crystal & symmetry & case & functional & remark & result \\
\hline
orthorhombic K$_{2}$Ag$_{4}$BiAs & Pmm2, No. 25 & - & optPBE-vdW & - & ΔH$_{f}$ -0.16 eV atom⁻¹ \\
cubic MgZrCu$_{4}$ & F-43m, No. 216 & - & r²SCAN+SOC & - & ΔH$_{f}$ -0.16 eV atom⁻¹ \\
cubic Ba$_{2}$ZrSnO$_{6}$ & Fm-3m, No. 225 & - & GGA-PBEsol & - & isotropic Poisson ratio (VRH) 0.251; longitudinal sound speed in the polycrystalline material 6.531 km/s; isotropic aggregate V$_{S}$ 3.767 km/s; Debye temperature (elastic) 512.6 K \\
rhombohedral NaBiTe$_{2}$ & R-3m, No. 166 & - & HSE12 & without LO-TO splitting & highest Γ-point phonon frequency 146 1/cm \\
orthorhombic Ti$_{3}$HfC$_{2}$N$_{2}$ & Cmmm, No. 65 & - & MACE-MPA-0 (machine-learned potential) & - & lowest zone-center optical phonon frequency (negative if imaginary) 126.5 1/cm \\
monoclinic Zr$_{3}$S$_{2}$SeTe$_{3}$ & Cm, No. 8 & under an applied pressure of 6 GPa & HSE06+D3(BJ) & - & computed bandgap energy 0.00 eV \\
α-SnS & Pnma & - & HISS & without LO-TO splitting & highest Γ-point phonon frequency 311 1/cm \\
cubic Cs$_{2}$OsZnC$_{6}$N$_{6}$ & Fm-3m, No. 225 & - & GGA-PBEsol & - & cell volume per atom 18.4 Å3/atom \\